Relaxed structures from a DFT study of Sb on Ga's site in GaAs (F-43m)

They can include metastable forms and reference structures, such as a clean host or a free molecule. Learned potentials proposed many of the starting structures, and made any amorphous part.

A periodic cell (As108Ga107Sb), relaxed in HSE06:
216
Lattice="0 0 -17.0037 17.0042 0 0 0 -17.0043 0" pbc="T T T"
Ga 14.179 -14.179 -16.961
Ga 0.004 -11.323 -17
Ga 11.345 -11.345 -16.999
Ga 11.323 -0.004 -17
Sb 0.141 -0.141 -16.863
As 7.083 -15.584 -15.588
As 12.73 -15.587 -15.574
As 4.307 -12.698 -15.579
As 9.912 -12.748 -15.585
As 15.587 -12.73 -15.574
As 1.42 -9.912 -15.583
As 7.097 -9.896 -15.58
As 12.748 -9.912 -15.585
As 4.244 -7.075 -15.589
As 9.896 -7.097 -15.58
As 15.584 -7.083 -15.588
As 12.698 -4.307 -15.579
As 1.397 -4.219 -15.607
As 7.075 -4.244 -15.589
As 4.219 -1.397 -15.607
As 9.912 -1.42 -15.583
As 1.57 -15.31 -15.433
As 15.31 -1.571 -15.433
Ga 8.498 -17.002 -14.167
Ga 5.679 -14.161 -14.164
Ga 11.321 -14.161 -14.16
Ga 2.839 -11.326 -14.165
Ga 8.501 -11.328 -14.165
Ga 14.161 -11.321 -14.16
Ga 5.663 -8.49 -14.169
Ga 11.328 -8.501 -14.166
Ga 17.002 -8.498 -14.167
Ga 8.49 -5.663 -14.169
Ga 14.161 -5.679 -14.164
Ga 2.818 -5.645 -14.186
Ga 5.645 -2.818 -14.186
Ga 11.326 -2.839 -14.165
Ga 2.854 -16.956 -14.15
Ga 14.076 -16.991 -14.091
Ga 16.991 -14.076 -14.091
Ga 16.956 -2.854 -14.15
As 15.58 -15.58 -12.751
As 4.254 -9.909 -12.75
As 1.415 -7.075 -12.76
As 7.079 -7.079 -12.752
As 9.909 -4.254 -12.75
As 4.241 -4.241 -12.763
As 1.397 -1.397 -12.785
As 7.074 -1.415 -12.76
As 4.279 -15.574 -12.725
As 9.912 -15.586 -12.745
As 1.425 -12.698 -12.697
As 7.091 -12.746 -12.746
As 12.749 -12.749 -12.749
As 9.918 -9.918 -12.746
As 15.586 -9.912 -12.745
As 12.746 -7.091 -12.746
As 15.574 -4.279 -12.725
As 12.698 -1.425 -12.697
Ga 2.818 -2.818 -11.359
Ga 5.685 -16.999 -11.319
Ga 17 -17 -11.337
Ga 2.839 -14.161 -11.325
Ga 8.504 -14.165 -11.329
Ga 14.165 -14.165 -11.329
Ga 0.001 -11.302 -11.298
Ga 5.669 -11.33 -11.335
Ga 11.335 -11.335 -11.328
Ga 2.834 -8.49 -11.341
Ga 8.498 -8.498 -11.335
Ga 14.165 -8.504 -11.329
Ga 5.661 -5.661 -11.343
Ga 11.33 -5.669 -11.335
Ga 16.999 -5.685 -11.319
Ga 8.49 -2.834 -11.341
Ga 14.161 -2.839 -11.325
Ga 11.302 0 -11.298
As 1.416 -15.584 -9.921
As 7.098 -15.582 -9.906
As 12.747 -15.584 -9.914
As 9.923 -12.753 -9.911
As 4.258 -12.746 -9.913
As 15.584 -12.747 -9.914
As 1.424 -9.896 -9.907
As 7.087 -9.917 -9.917
As 12.753 -9.923 -9.911
As 4.252 -7.079 -9.925
As 9.917 -7.087 -9.917
As 15.582 -7.098 -9.906
As 7.079 -4.252 -9.925
As 12.746 -4.258 -9.913
As 1.415 -4.244 -9.929
As 4.244 -1.415 -9.929
As 9.896 -1.424 -9.907
As 15.584 -1.416 -9.921
Ga 2.837 -17.002 -8.506
Ga 8.512 -17.002 -8.492
Ga -0.001 -14.167 -8.504
Ga 5.675 -14.165 -8.5
Ga 11.341 -14.169 -8.491
Ga 2.838 -11.328 -8.503
Ga 8.505 -11.335 -8.499
Ga 14.169 -11.341 -8.491
Ga 5.668 -8.498 -8.506
Ga 11.335 -8.505 -8.499
Ga 17.002 -8.512 -8.492
Ga 2.834 -5.663 -8.514
Ga 8.498 -5.668 -8.506
Ga 14.165 -5.675 -8.5
Ga 5.663 -2.834 -8.514
Ga 11.328 -2.838 -8.503
Ga 17.002 -2.837 -8.506
Ga 14.167 0.001 -8.504
As 4.259 -15.586 -7.092
As 9.93 -15.588 -7.074
As 15.588 -15.588 -7.088
As 7.093 -12.753 -7.081
As 12.759 -12.759 -7.072
As 1.419 -12.748 -7.092
As 4.258 -9.918 -7.086
As 9.923 -9.923 -7.081
As 15.588 -9.929 -7.075
As 1.424 -7.097 -7.108
As 7.087 -7.087 -7.087
As 12.753 -7.093 -7.081
As 4.254 -4.254 -7.095
As 9.918 -4.258 -7.086
As 15.586 -4.259 -7.092
As 1.42 -1.42 -7.092
As 7.097 -1.424 -7.108
As 12.748 -1.419 -7.092
Ga 2.844 -14.161 -5.683
Ga 8.513 -14.169 -5.663
Ga 14.179 -14.179 -5.657
Ga 0.005 -11.345 -5.659
Ga 5.676 -11.335 -5.669
Ga 11.341 -11.341 -5.663
Ga 2.838 -8.501 -5.676
Ga 8.505 -8.505 -5.669
Ga 14.169 -8.513 -5.663
Ga 0 -5.705 -5.702
Ga 5.669 -5.669 -5.674
Ga 11.335 -5.676 -5.669
Ga 2.839 -2.839 -5.678
Ga 8.501 -2.838 -5.676
Ga 14.161 -2.844 -5.683
Ga 0.004 -0.004 -5.681
Ga 5.705 0 -5.702
Ga 11.345 -0.005 -5.659
As 1.43 -15.587 -4.274
As 7.09 -15.584 -4.257
As 4.254 -12.749 -4.256
As 1.419 -9.912 -4.256
As 7.093 -9.923 -4.251
As 4.258 -7.091 -4.258
As 9.923 -7.093 -4.251
As 15.584 -7.09 -4.257
As 1.425 -4.307 -4.306
As 7.091 -4.258 -4.258
As 12.749 -4.254 -4.256
As 4.307 -1.425 -4.306
As 9.912 -1.419 -4.256
As 15.587 -1.43 -4.274
As 12.771 -15.601 -4.233
As 9.932 -12.759 -4.245
As 15.601 -12.771 -4.233
As 12.759 -9.932 -4.245
Ga 2.913 -16.991 -2.929
Ga 16.991 -2.913 -2.928
Ga 0.043 -14.179 -2.825
Ga 5.675 -14.165 -2.839
Ga 11.347 -14.179 -2.825
Ga 2.844 -11.321 -2.843
Ga 8.513 -11.341 -2.835
Ga 14.179 -11.347 -2.825
Ga -0.001 -8.5 -2.837
Ga 5.675 -8.504 -2.839
Ga 11.341 -8.513 -2.835
Ga 2.839 -5.679 -2.843
Ga 8.504 -5.675 -2.839
Ga 14.165 -5.675 -2.839
Ga 5.679 -2.839 -2.843
Ga 11.321 -2.844 -2.843
Ga 8.5 0.001 -2.837
Ga 14.179 -0.043 -2.825
As 1.571 -1.57 -1.694
As 4.253 -15.58 -1.424
As 9.916 -15.588 -1.417
As 15.594 -15.594 -1.41
As 12.771 -12.771 -1.403
As 1.43 -12.73 -1.417
As 7.09 -12.747 -1.421
As 4.259 -9.912 -1.418
As 9.929 -9.929 -1.416
As 15.588 -9.916 -1.417
As 1.416 -7.083 -1.42
As 7.098 -7.098 -1.422
As 12.747 -7.09 -1.421
As 4.279 -4.279 -1.43
As 9.912 -4.259 -1.418
As 15.58 -4.253 -1.424
As 7.083 -1.416 -1.42
As 12.73 -1.43 -1.417
Ga 5.667 -17 -0.004
Ga 8.5 -14.167 -0.001
Ga 2.913 -14.076 -0.013
Ga 5.705 -11.302 0.001
Ga 2.837 -8.498 -0.003
Ga 8.512 -8.512 -0.002
Ga 14.167 -8.5 -0.001
Ga 5.685 -5.685 -0.005
Ga 11.302 -5.705 0.001
Ga 17 -5.667 -0.004
Ga 2.854 -2.854 -0.048
Ga 14.076 -2.913 -0.013
Ga 8.498 -2.837 -0.003

A periodic cell (As108Ga107Sb, charge +2), relaxed in HSE06:
216
Lattice="0 0 -17.0037 17.0042 0 0 0 -17.0043 0" pbc="T T T"
Ga 14.117 -14.117 -16.951
Ga 11.327 -11.327 -16.998
Ga 5.677 -5.677 -16.997
Ga 2.886 -2.887 -16.946
As 7.091 -15.585 -15.585
As 12.727 -15.584 -15.584
As 4.259 -12.745 -15.578
As 9.914 -12.749 -15.587
As 15.583 -12.727 -15.584
As 1.419 -9.913 -15.585
As 7.086 -9.918 -15.585
As 12.749 -9.915 -15.587
As 4.256 -7.09 -15.586
As 9.918 -7.086 -15.585
As 15.585 -7.092 -15.585
As 1.422 -4.279 -15.582
As 7.09 -4.256 -15.586
As 12.745 -4.259 -15.578
As 4.279 -1.422 -15.582
As 9.913 -1.419 -15.585
As 1.504 -15.504 -15.499
As 15.505 -1.504 -15.499
Ga 5.68 -14.17 -14.169
Ga 11.318 -14.155 -14.155
Ga 2.835 -11.325 -14.169
Ga 8.501 -11.332 -14.166
Ga 14.155 -11.318 -14.155
Ga 0 -8.503 -14.164
Ga 5.673 -8.505 -14.166
Ga 11.332 -8.501 -14.166
Ga 2.851 -5.688 -14.153
Ga 8.505 -5.673 -14.166
Ga 14.17 -5.68 -14.169
Ga 5.688 -2.851 -14.153
Ga 11.325 -2.835 -14.169
Ga 8.503 0 -14.164
Ga 14.12 -16.95 -14.119
Ga 16.95 -14.12 -14.119
Ga 0.058 -2.887 -14.117
Ga 2.886 -0.058 -14.117
As 7.086 -12.751 -12.751
As 4.253 -9.919 -12.751
As 9.917 -9.918 -12.752
As 7.087 -7.087 -12.751
As 12.751 -7.086 -12.751
As 9.919 -4.253 -12.751
As 4.259 -15.578 -12.744
As 9.915 -15.587 -12.749
As 15.584 -15.584 -12.727
As 1.426 -12.745 -12.744
As 12.748 -12.749 -12.749
As 15.587 -9.915 -12.749
As 1.418 -7.09 -12.748
As 4.257 -4.257 -12.747
As 15.578 -4.26 -12.744
As 1.422 -1.422 -12.725
As 7.09 -1.418 -12.748
As 12.745 -1.426 -12.744
Ga 11.328 -17 -11.328
Ga 2.835 -14.17 -11.324
Ga 8.501 -14.167 -11.332
Ga 14.155 -14.155 -11.318
Ga 5.67 -11.335 -11.334
Ga 11.33 -11.331 -11.33
Ga 16.999 -11.328 -11.328
Ga 2.838 -8.505 -11.33
Ga 8.503 -8.503 -11.333
Ga 14.167 -8.501 -11.332
Ga 0.006 -5.677 -11.327
Ga 5.675 -5.675 -11.329
Ga 11.335 -5.67 -11.334
Ga 2.851 -2.851 -11.315
Ga 8.505 -2.838 -11.33
Ga 14.169 -2.835 -11.324
Ga 0 0 -11.311
Ga 5.677 -0.006 -11.327
As 1.419 -15.585 -9.912
As 7.086 -15.585 -9.918
As 12.748 -15.587 -9.915
As 4.253 -12.751 -9.918
As 9.917 -12.751 -9.918
As 15.586 -12.749 -9.915
As 1.418 -9.918 -9.917
As 7.085 -9.919 -9.919
As 12.751 -9.917 -9.918
As 4.253 -7.087 -9.917
As 9.919 -7.085 -9.919
As 15.585 -7.086 -9.918
As 1.418 -4.256 -9.914
As 7.087 -4.253 -9.917
As 12.751 -4.253 -9.918
As 4.256 -1.418 -9.914
As 9.918 -1.418 -9.918
As 15.585 -1.419 -9.912
Ga 0 -14.165 -8.502
Ga 5.672 -14.167 -8.503
Ga 11.331 -14.167 -8.501
Ga 2.837 -11.332 -8.503
Ga 8.502 -11.334 -8.502
Ga 14.167 -11.332 -8.501
Ga 0.001 -8.502 -8.502
Ga 5.671 -8.503 -8.501
Ga 11.334 -8.502 -8.502
Ga 2.838 -5.673 -8.499
Ga 8.503 -5.671 -8.501
Ga 14.167 -5.672 -8.503
Ga 0 -2.84 -8.501
Ga 5.673 -2.838 -8.499
Ga 11.332 -2.837 -8.503
Ga 2.84 0 -8.501
Ga 8.502 -0.001 -8.502
Ga 14.164 0 -8.502
As 4.255 -15.587 -7.089
As 9.916 -15.585 -7.087
As 15.584 -15.584 -7.092
As 7.085 -12.751 -7.087
As 1.417 -12.749 -7.089
As 12.749 -12.75 -7.088
As 4.252 -9.918 -7.086
As 9.918 -9.918 -7.086
As 15.584 -9.916 -7.088
As 1.418 -7.086 -7.086
As 7.085 -7.085 -7.085
As 12.751 -7.086 -7.087
As 4.253 -4.253 -7.085
As 9.917 -4.252 -7.086
As 15.587 -4.255 -7.089
As 1.419 -1.419 -7.091
As 7.086 -1.418 -7.086
As 12.749 -1.417 -7.089
Ga 5.676 -17 -5.676
Ga 2.849 -14.155 -5.685
Ga 8.502 -14.167 -5.672
Ga 14.168 -14.168 -5.682
Ga 0.005 -11.327 -5.677
Ga 5.673 -11.331 -5.673
Ga 11.333 -11.334 -5.671
Ga 2.837 -8.501 -5.672
Ga 8.502 -8.502 -5.67
Ga 14.167 -8.502 -5.672
Ga 5.67 -5.67 -5.669
Ga 11.33 -5.673 -5.673
Ga 16.999 -5.676 -5.676
Ga 2.835 -2.835 -5.679
Ga 8.501 -2.837 -5.672
Ga 14.155 -2.849 -5.686
Ga 0 0.001 -5.692
Ga 11.327 -0.005 -5.677
As 1.419 -15.584 -4.276
As 7.088 -15.587 -4.255
As 12.742 -15.575 -4.262
As 4.255 -12.749 -4.255
As 9.916 -12.75 -4.254
As 15.575 -12.742 -4.262
As 1.417 -9.915 -4.255
As 7.085 -9.917 -4.253
As 12.749 -9.916 -4.254
As 4.253 -7.086 -4.253
As 9.917 -7.086 -4.253
As 15.586 -7.089 -4.255
As 1.426 -4.26 -4.259
As 7.086 -4.253 -4.253
As 12.748 -4.255 -4.256
As 4.259 -1.426 -4.259
As 9.914 -1.417 -4.255
As 15.584 -1.419 -4.277
Ga 2.884 -16.951 -2.884
Ga 0.053 -14.117 -2.887
Ga 16.95 -2.885 -2.884
Ga 14.117 -0.053 -2.887
Ga 5.686 -14.155 -2.849
Ga 11.322 -14.168 -2.836
Ga 2.849 -11.318 -2.849
Ga 8.502 -11.332 -2.837
Ga 14.168 -11.322 -2.836
Ga 0 -8.502 -2.84
Ga 5.672 -8.501 -2.837
Ga 11.331 -8.502 -2.837
Ga 2.835 -5.68 -2.834
Ga 8.501 -5.672 -2.837
Ga 14.155 -5.686 -2.849
Ga 5.68 -2.835 -2.834
Ga 11.318 -2.849 -2.849
Ga 8.502 0 -2.839
As 15.496 -15.496 -1.508
As 1.504 -1.504 -1.499
As 4.276 -15.584 -1.42
As 9.912 -15.584 -1.42
As 1.419 -12.728 -1.42
As 7.089 -12.749 -1.417
As 12.742 -12.742 -1.429
As 4.255 -9.915 -1.417
As 9.916 -9.916 -1.42
As 15.584 -9.912 -1.42
As 1.419 -7.092 -1.419
As 7.086 -7.086 -1.419
As 12.748 -7.089 -1.418
As 4.259 -4.26 -1.426
As 9.915 -4.255 -1.417
As 15.584 -4.277 -1.42
As 7.091 -1.419 -1.419
As 12.727 -1.419 -1.421
Ga 2.884 -14.12 -0.054
Ga 14.12 -2.884 -0.054
Sb 17.001 -17.001 -0.003
Ga 8.502 -14.165 0
Ga -0.001 -11.312 0
Ga 5.676 -11.328 -0.005
Ga 2.84 -8.503 0.001
Ga 8.502 -8.502 0.001
Ga 14.164 -8.502 0
Ga 0 -5.693 0
Ga 11.328 -5.676 -0.005
Ga 8.502 -2.84 0.001
Ga 5.692 0 0.001
Ga 11.312 0 0

A periodic cell (As108Ga107Sb, charge +2), relaxed in HSE06:
216
Lattice="0 0 -17.0037 17.0042 0 0 0 -17.0043 0" pbc="T T T"
Ga 14.117 -14.117 -16.951
Ga 11.327 -11.327 -16.998
Ga 5.677 -5.677 -16.998
Ga 2.887 -2.887 -16.946
As 7.092 -15.586 -15.585
As 12.728 -15.584 -15.584
As 4.26 -12.745 -15.577
As 9.915 -12.749 -15.587
As 15.584 -12.728 -15.584
As 1.419 -9.914 -15.585
As 7.087 -9.918 -15.585
As 12.749 -9.915 -15.587
As 4.256 -7.091 -15.586
As 9.918 -7.087 -15.585
As 15.585 -7.092 -15.584
As 1.422 -4.279 -15.582
As 7.09 -4.256 -15.586
As 12.745 -4.26 -15.577
As 4.279 -1.422 -15.582
As 9.914 -1.419 -15.585
As 1.505 -15.505 -15.499
As 15.505 -1.505 -15.499
Ga 5.681 -14.17 -14.168
Ga 11.319 -14.156 -14.155
Ga 2.836 -11.325 -14.169
Ga 8.501 -11.332 -14.166
Ga 14.156 -11.319 -14.155
Ga 0.001 -8.503 -14.164
Ga 5.673 -8.505 -14.166
Ga 11.332 -8.501 -14.166
Ga 2.851 -5.688 -14.153
Ga 8.505 -5.673 -14.166
Ga 14.17 -5.681 -14.168
Ga 5.689 -2.851 -14.153
Ga 11.325 -2.836 -14.168
Ga 8.503 -0.001 -14.164
Ga 14.12 -16.951 -14.119
Ga 16.951 -14.12 -14.119
Ga 0.058 -2.888 -14.117
Ga 2.887 -0.058 -14.117
As 7.086 -12.751 -12.751
As 4.253 -9.919 -12.751
As 9.918 -9.918 -12.751
As 7.087 -7.087 -12.751
As 12.751 -7.086 -12.751
As 9.919 -4.254 -12.75
As 4.26 -15.578 -12.744
As 9.915 -15.587 -12.749
As 15.584 -15.585 -12.727
As 1.427 -12.745 -12.744
As 12.749 -12.749 -12.749
As 15.587 -9.915 -12.749
As 1.418 -7.09 -12.748
As 4.257 -4.257 -12.747
As 15.578 -4.26 -12.744
As 1.422 -1.422 -12.725
As 7.09 -1.418 -12.748
As 12.745 -1.427 -12.744
Ga 11.328 -17 -11.328
Ga 2.836 -14.17 -11.323
Ga 8.501 -14.168 -11.332
Ga 14.156 -14.156 -11.318
Ga 5.671 -11.335 -11.333
Ga 11.331 -11.331 -11.33
Ga 17 -11.329 -11.328
Ga 2.838 -8.505 -11.331
Ga 8.503 -8.503 -11.333
Ga 14.168 -8.502 -11.332
Ga 0.006 -5.677 -11.327
Ga 5.675 -5.675 -11.329
Ga 11.335 -5.671 -11.333
Ga 2.851 -2.851 -11.316
Ga 8.505 -2.838 -11.331
Ga 14.17 -2.836 -11.323
Ga 0.001 -0.001 -11.311
Ga 5.677 -0.006 -11.327
As 1.419 -15.586 -9.912
As 7.086 -15.585 -9.918
As 12.749 -15.587 -9.915
As 4.253 -12.751 -9.918
As 9.918 -12.751 -9.918
As 15.587 -12.749 -9.915
As 1.419 -9.918 -9.918
As 7.086 -9.919 -9.918
As 12.751 -9.918 -9.918
As 4.253 -7.087 -9.917
As 9.919 -7.086 -9.918
As 15.585 -7.087 -9.918
As 1.418 -4.256 -9.914
As 7.087 -4.253 -9.917
As 12.751 -4.253 -9.918
As 4.256 -1.418 -9.914
As 9.918 -1.419 -9.917
As 15.585 -1.42 -9.912
Ga 0 -14.165 -8.502
Ga 5.672 -14.168 -8.503
Ga 11.332 -14.167 -8.501
Ga 2.838 -11.332 -8.503
Ga 8.502 -11.334 -8.502
Ga 14.167 -11.332 -8.501
Ga 0.001 -8.502 -8.502
Ga 5.671 -8.503 -8.501
Ga 11.334 -8.503 -8.502
Ga 2.838 -5.673 -8.499
Ga 8.503 -5.671 -8.501
Ga 14.168 -5.673 -8.503
Ga 0.001 -2.84 -8.501
Ga 5.673 -2.838 -8.499
Ga 11.332 -2.838 -8.503
Ga 2.84 -0.001 -8.501
Ga 8.502 -0.001 -8.502
Ga 14.165 0 -8.502
As 4.255 -15.587 -7.089
As 9.917 -15.585 -7.087
As 15.585 -15.585 -7.092
As 7.086 -12.751 -7.087
As 12.75 -12.75 -7.087
As 1.417 -12.749 -7.089
As 4.253 -9.918 -7.086
As 9.918 -9.918 -7.086
As 15.585 -9.917 -7.087
As 1.419 -7.087 -7.086
As 7.086 -7.086 -7.085
As 12.751 -7.086 -7.087
As 4.254 -4.254 -7.085
As 9.918 -4.253 -7.086
As 15.587 -4.255 -7.089
As 1.419 -1.419 -7.091
As 7.087 -1.419 -7.086
As 12.749 -1.417 -7.089
Ga 5.676 -17 -5.676
Ga 2.849 -14.156 -5.685
Ga 8.503 -14.167 -5.672
Ga 14.169 -14.169 -5.682
Ga 0.006 -11.327 -5.677
Ga 5.674 -11.331 -5.673
Ga 11.334 -11.334 -5.67
Ga 2.838 -8.501 -5.672
Ga 8.502 -8.502 -5.67
Ga 14.167 -8.503 -5.672
Ga 5.671 -5.671 -5.669
Ga 11.331 -5.674 -5.673
Ga 17 -5.676 -5.676
Ga 2.836 -2.836 -5.679
Ga 8.501 -2.838 -5.672
Ga 14.156 -2.849 -5.685
Ga 0 0 -5.692
Ga 11.327 -0.006 -5.677
As 1.42 -15.584 -4.276
As 7.089 -15.587 -4.255
As 12.742 -15.576 -4.262
As 9.917 -12.75 -4.254
As 4.255 -12.749 -4.255
As 15.576 -12.743 -4.262
As 1.417 -9.915 -4.255
As 7.086 -9.918 -4.253
As 12.75 -9.917 -4.254
As 4.253 -7.086 -4.253
As 9.918 -7.086 -4.253
As 15.587 -7.089 -4.255
As 1.427 -4.26 -4.259
As 7.086 -4.253 -4.253
As 12.749 -4.255 -4.255
As 4.26 -1.427 -4.259
As 9.915 -1.417 -4.255
As 15.584 -1.42 -4.276
Ga 2.885 -16.951 -2.884
Ga 0.053 -14.117 -2.887
Ga 16.951 -2.885 -2.884
Ga 14.117 -0.053 -2.887
Ga 5.686 -14.156 -2.848
Ga 11.323 -14.169 -2.836
Ga 2.849 -11.319 -2.848
Ga 8.503 -11.332 -2.837
Ga 14.169 -11.323 -2.836
Ga 0 -8.502 -2.839
Ga 5.672 -8.501 -2.837
Ga 11.332 -8.503 -2.837
Ga 2.835 -5.681 -2.835
Ga 8.502 -5.672 -2.837
Ga 14.156 -5.686 -2.848
Ga 5.681 -2.835 -2.835
Ga 11.319 -2.849 -2.849
Ga 8.502 0 -2.839
As 15.497 -15.497 -1.507
As 1.505 -1.505 -1.499
As 4.277 -15.584 -1.42
As 9.913 -15.585 -1.42
As 1.42 -12.728 -1.42
As 7.089 -12.749 -1.417
As 12.742 -12.742 -1.429
As 4.255 -9.915 -1.417
As 9.917 -9.917 -1.42
As 15.585 -9.912 -1.42
As 1.419 -7.092 -1.419
As 7.086 -7.086 -1.419
As 12.749 -7.089 -1.417
As 4.26 -4.26 -1.426
As 9.915 -4.255 -1.417
As 15.584 -4.277 -1.42
As 7.092 -1.419 -1.419
As 12.728 -1.42 -1.42
Ga 2.885 -14.12 -0.053
Ga 14.12 -2.885 -0.053
Sb 17.002 -17.002 -0.003
Ga 8.502 -14.165 0
Ga 0 -11.312 0
Ga 5.676 -11.329 -0.005
Ga 2.84 -8.503 0.001
Ga 8.502 -8.502 0.001
Ga 14.165 -8.502 0
Ga 0 -5.693 0
Ga 11.328 -5.677 -0.004
Ga 8.503 -2.84 0.001
Ga 5.693 -0.001 0
Ga 11.312 0 0
